LaAl₂Pb₂ in P-3m1, (10-11) facet, 10.9 Å film
functional: PBE
surface energy: 0.58 J/m²